[DD-PBE0 on HSE06 geometries] wurtzite AlN (#186), As dopant on an Al site (AsAl), charge +1, spin 1/2, about Cs symmetry, nucleus: Al with 4 N at 1.87 to 1.91 Å, 1.91 Å from the atom with the most spin (remark: this charge is never the stable one; the isotropic part lacks core polarization): a_iso(²⁷Al) = -8.01 MHz, b(²⁷Al) = (A_∥ − A_iso)/2 = 0.72 MHz
[rev-vdW-DF2] solid Ru(C5Me5)(C6H9O) (C6H9O has SMILES C=C(C)C=C(C)[O-]), crystalline molecular solid of P212121 symmetry, 4 formula units per primitive unit cell (remark: this method missed its lab check on differences between like compounds; this functional's sublimation energies depend on the pseudopotentials): sublimation energy excluding zero-point and thermal contributions = 115.0 kJ/mol, sublimation enthalpy at 298 K, estimated as the static lattice energy magnitude minus 2RT = 110.0 kJ/mol, intermolecular cohesive energy (molecules fixed in their crystal conformation) = 119.3 kJ/mol, energy change upon gas-phase geometry optimization of a molecule extracted from the crystal = -4.3 kJ/mol
[ωB97M-V//r2SCAN+rVV10] amorphous SiO2 with 4.1 OH per 100 Å² of surface, reaction WF6 → WF5* + F* at a full inhibitor layer of (dimethylamino)trimethylsilane (bound by SiMe3(NMe2) + H* → SiC3H9* + C2H7N; 2.8 per nm²), in-plane cell area 1.45 nm² (remark: not checked against measurements; one patch of a glass that a learned potential made; the slab has a lower form): ΔE, separated reactants → adsorbed products = 0.43 eV
[DFT (PBEsol)] Hf0.5Zr0.5O2:(Ge,Ti) in the polar Pca2₁ phase, on 3.12% and 3.12% of cation sites respectively, 0 GPa, Hf15Zr15GeTiO64 quasirandom supercell, single configuration, single domain, 1-axis on the long axis, 3-axis on the polarization vector as defined from cubic fluorite (remark: not checked against measurements): stiffness matrix element C44 = 80 GPa, stiffness matrix element C55 = 74 GPa, stiffness matrix element C66 = 115 GPa
[harmonic transition-state theory on RPBE//rev-vdW-DF2] Al(CH2CHCH2)(C2H5)2(ads) → Al(CH2CHCH2)(C2H5)(ads) + C2H5(ads) on mixed-terminated (Al/Rh) RhAl(110) (remark: a bond is so stretched that an adsorbate may be little more than its pieces): log₁₀(k_−1/s⁻¹), reverse step, per site with θ = 1 for each reacting adsorbate, T = 300 °C = 8.1
[r2SCAN+rVV10] SiHMe3 adsorbed on fluorinated monoclinic HfO2(-111), with 18.3 F per nm², molecular adsorption, coverage 0.76 nm⁻² (remark: the surface is metastable, as it has a lower form; a bond of the surface opens): shortest interfacial H-Hf bond, adsorbate H to substrate Hf = 2.15 Å, largest change in silicon-hydrogen bond length on adsorption = 0.052 Å, largest change in silicon-carbon bond length on adsorption = -0.016 Å
[RPBE//rev-vdW-DF2] CH3N(C)CH2CN(CH3)CH3* + O* -> CH3N(C)CH2CN(CH2)CH3* + OH* on Ni (111) (remark: not checked against measurements): ΔE_r (each adsorbed species calculated separately) = 0.25 eV
[transition-state theory on optB88-vdW//r2SCAN+rVV10 (no better than guessing on published processes)] bare W(110) versus amorphous Si3N4 with 4.3 NH2 and 4.3 NH per nm², initial uptake of HfCl4 after the inhibitor benzaldehyde (100 Pa; a full layer wherever it stays), 10 Pa precursor partial pressure (remark: r2SCAN+rVV10 missed its lab check on sticking probabilities; first steps on ideal surfaces, not a film's selectivity; one patch of a glass that a learned potential made; the limits are for a further step that takes 1 s or no time; the slab has a lower form; this approach missed its lab check on selectivity; uptake on Si3N4 may be too high; uptake on W(110) is rough): lower bound on the base-10 logarithm of the uptake rate on W(110) relative to Si3N4 at 150 °C = -1.7, lower bound on the base-10 logarithm of the uptake rate on W(110) relative to Si3N4 at 250 °C = -4.8, lower bound on the base-10 logarithm of the uptake rate on W(110) relative to Si3N4 at 350 °C = -6.9, upper bound for the uptake rate on W(110) relative to that on Si3N4, as log10, at 150 °C = 0.0, upper bound for the uptake rate on W(110) relative to that on Si3N4, as log10, at 250 °C = 0.0, upper bound for the uptake rate on W(110) relative to that on Si3N4, as log10, at 350 °C = 0.0